Computed values

Within TASK on r²SCAN geometries, InGaZnO4 (space group R3m) doped with 1.4×10²¹ cm⁻³ Zr on 11.1% of the Ga sites (crystal with separate Ga and Zn layers, neutral dopants in a periodic supercell, undoped r2SCAN lattice parameters, without SOC) (remark: the same calculation in HSE06 missed its lab check) is found to have a calculated doping-induced band gap change between the host-like band edges of 0.086 eV. Within LAK on r²SCAN geometries, InGaZnO4 (R3m) with Sn on 6.25% of the Ga sites (7.7×10²⁰ cm⁻³) (crystal with Ga and Zn in separate layers, periodic array of neutral dopants, at the undoped r2SCAN lattice, no spin-orbit coupling) (remark: the same calculation in HSE06 missed its lab check) is found to have a calculated doping-induced band gap change between the host-like band edges of -0.085 eV. Within r2SCAN, 3C-SiC (F-43m) at a substitutional Sn doping level of 4.5×10²⁰/cm³ (0.926% of C sites) (periodically doped with neutral impurities, r2SCAN cell parameters from before doping, excluding SOC) (remark: the same calculation in HSE06 missed its lab check; other states lie between the host-like edges) is found to have a calculated doping-induced band gap change between the host-like band edges of 0.073 eV. Within TASK on r²SCAN geometries, β-Ga2O3 (C2/m) with Ce on 4.17% of the Ga sites (1.6×10²¹ cm⁻³) (periodic array of neutral dopants, site beside 6 O, at the undoped r2SCAN lattice, site symmetry m, no spin-orbit coupling) (remark: the same calculation in HSE06 missed its lab check; dopant states pin the Fermi level, so the carrier count is an estimate) is found to have a calculated doping-induced band gap change between the host-like band edges of 0.161 eV. Si3Ge (P-4m2) with a substitutional Te concentration of 7.5×10²⁰/cm³ (6.25% of Ge lattice sites) (ordered alloy, periodically repeated neutral dopants, lattice constants fixed at the undoped r2SCAN values, no SOC) was studied in HSE06 on r²SCAN geometries (remark: this method missed its lab check), where its calculated doping-induced band gap change between the host-like band edges equals -0.330 eV. Within r2SCAN, 4H-SiC (P63mc) with Sn on 1.56% of the C sites (7.6×10²⁰ cm⁻³) (periodic array of neutral dopants, site beside 4 Si (hexagonal), at the undoped r2SCAN lattice, site symmetry 3m, no spin-orbit coupling) (remark: the same calculation in HSE06 missed its lab check; another form is close in energy, and other methods may prefer it; other states lie between the host-like edges) is found to have a calculated doping-induced band gap change between the host-like band edges of 0.106 eV. antimony-doped 4H-SiC (P6_3mc) with [Sb_Si] = 3.8×10²⁰ cm⁻³ (0.781% of that sublattice) (charge-neutral periodic doping, hexagonal site bonded to 4 carbon atoms, cell fixed to the undoped r2SCAN lattice, dopant site symmetry 3m, no spin-orbit interaction) was studied in LAK on r²SCAN geometries (remark: the same calculation in HSE06 missed its lab check; another form is close in energy, and other methods may prefer it), where its calculated doping-induced band gap change between the host-like band edges equals -0.034 eV. Within LAK on r²SCAN geometries, Ge (Fd-3m) with B on 1.56% of the Ge sites (6.8×10²⁰ cm⁻³) (periodic array of neutral dopants, at the undoped r2SCAN lattice, no spin-orbit coupling, conduction band edge taken at L) (remark: the same calculation in HSE06 missed its lab check) is found to have a calculated doping-induced band gap change between the host-like band edges of -0.034 eV. Within LAK on r²SCAN geometries, diamond-cubic Ge (Fd-3m) with 3.12% of its atoms replaced by Si (1.4×10²¹ cm⁻³) (non-SOC calculation, ordered array of neutral impurities, host at its undoped r2SCAN lattice constants, conduction band edge defined at L) (remark: the same calculation in HSE06 missed its lab check) is found to have a calculated doping-induced band gap change between the host-like band edges of 0.028 eV. Within LAK on r²SCAN geometries, SiGe (F-43m) with B on 6.25% of the Ge sites (1.5×10²¹ cm⁻³) (ordered alloy, periodic array of neutral dopants, at the undoped r2SCAN lattice, no spin-orbit coupling) (remark: the same calculation in HSE06 missed its lab check) is found to have a calculated doping-induced band gap change between the host-like band edges of -0.035 eV. 2H-WS2 (P63/mmc) with Ta on 2% of the W sites (3.7×10²⁰ cm⁻³) (bulk layered crystal, periodic array of neutral dopants, at the undoped r2SCAN+rVV10 lattice, no spin-orbit coupling) was studied in LAK on r²SCAN+rVV10 geometries (remark: the same calculation in HSE06 missed its lab check), where its calculated doping-induced band gap change between the host-like band edges equals -0.030 eV. Within TASK on r²SCAN geometries, InGaZnO4 (R3m) with [Sb_Zn] = 7.7×10²⁰ cm⁻³ (6.25% of all Zn sites) (Ga and Zn ordered into separate layers, periodic C1h impurity centers in the neutral charge state, lattice vectors from r2SCAN before doping, SOC off) (remark: the same calculation in HSE06 missed its lab check) is found to have a calculated doping-induced band gap change between the host-like band edges of 0.275 eV. SnO2 (P42/mnm) with a substitutional cerium concentration of 1.1×10²¹ cm⁻³ (4.17% of the tin positions) (periodically doped with neutral impurities, r2SCAN cell parameters from before doping, excluding SOC) was studied in TASK on r²SCAN geometries (remark: the same calculation in HSE06 missed its lab check; other states lie between the host-like edges), where its calculated doping-induced band gap change between the host-like band edges equals 0.262 eV. 2H-WSe2 (P63/mmc) with Nb on 4.17% of the W sites (6.7×10²⁰ cm⁻³) (bulk layered crystal, periodic array of neutral dopants, at the undoped r2SCAN+rVV10 lattice, no spin-orbit coupling) was studied in HSE06 on r²SCAN+rVV10 geometries (remark: this method missed its lab check), where its calculated doping-induced band gap change between the host-like band edges equals -0.072 eV. P63mc ZnO containing 2.6×10²¹ cm⁻³ of Mg_Zn substitutional defects (6.25% of Zn sites) (periodically doped with neutral impurities, r2SCAN cell parameters from before doping, excluding SOC) was studied in r2SCAN (remark: the same calculation in HSE06 missed its lab check), where its calculated doping-induced band gap change between the host-like band edges equals 0.139 eV. Within LAK on r²SCAN geometries, 4H-SiC (P63mc) with Ge on 2.08% of the C sites (1.0×10²¹ cm⁻³) (periodic array of neutral dopants, site beside 4 Si (quasi-cubic), at the undoped r2SCAN lattice, site symmetry 3m, no spin-orbit coupling) (remark: the same calculation in HSE06 missed its lab check; another form is close in energy, and other methods may prefer it; other states lie between the host-like edges) is found to have a calculated doping-induced band gap change between the host-like band edges of -0.354 eV.